Calculated properties

SrAcMo2O8 [I-4m2] was studied in HSE06, where its computed band gap equals 1.22 eV.
AlBr3 [P21/c] was studied in HSE06, where its computed band gap equals 5.21 eV.
Within r²SCAN, RhPtAuIn [Pmmm] is found to have a computed band gap of 0.00 eV.
Ni12CuAl3 [P4/mmm] was studied in r²SCAN, where its computed band gap equals 0.00 eV.
FrK2As [Fm-3m] was studied in HSE06, where its computed band gap equals 1.29 eV.
Within r²SCAN+rVV10, RbKAgAs [P21/m] is found to have a computed band gap of 1.47 eV.
BaAuZn2Ga [Imm2] was studied in r²SCAN, where its computed band gap equals 0.00 eV.
CsTlAg2Br4 [I222] was studied in HSE06, where its computed band gap equals 3.08 eV.
ErCl3 [C2/m] was studied in HSE06 (remark: 4f levels left out), where its computed band gap equals 6.05 eV.
LiMgSbO4 [Imma] was studied in r²SCAN, where its computed band gap equals 3.32 eV.
Within HSE06, LiCeCuP2 [P3m1] is found to have a computed band gap of 1.17 eV.
Within r²SCAN, CaRh2Zn2 [P4/mbm] is found to have a computed band gap of 0.00 eV.